DFT results

Cu1 O2 Sn1 in P4mm, 2D form, 4 monolayers by rVV10 (remark: doubtful) => cleavage energy 0.5 J/m2
ordered AlTe<sub>0.5</sub>Se<sub>0.5</sub> in R3m, 2D form, 1L by PET-MAD-S 1.6+D3(BJ) (machine-learned potential) => cleavage energy 0.3 J/m2
C in R-3m, 2D form, 2 monolayers by LDA => cleavage energy 0.2 J/m2
S2 W1 in P6<sub>3</sub>/mmc, 2D form, 2 monolayers by PBE+D3(BJ) => cleavage energy 0.6 J/m2
I1 In1 in Cmcm, 2D form, 1L by rev-vdW-DF2 => cleavage energy 0.3 J/m2
Ge1 Sb2 Te4 in R3m, 2D form, 2 monolayers by LDA => cleavage energy 0.5 J/m2
S3 Sb2 in C2/m, 2D form, 2 monolayers by PBE+D3(BJ) => cleavage energy 0.3 J/m2
In2TeSe in P3m1, sheet, 2 layers by PET-MAD-S 1.6+D3(BJ) (machine-learned potential) => cleavage energy 0.3 J/m2
SnGeSb4Te8 in Cm, sheet, 2 layers by PBE+D3(BJ) => cleavage energy 0.5 J/m2
ordered HfS<sub>0.5</sub>Se<sub>1.5</sub> in P-3m1, 2D form, 2 monolayers by PBE+D3(BJ) => cleavage energy 0.4 J/m2
bulk Janus 3R-MoSSe, 2D form, 3 monolayers by PBE+D3(BJ) => cleavage energy 0.6 J/m2
WV2MoO10 in P-4, sheet, 1 layer by PBE+D3(BJ) => cleavage energy 0.6 J/m2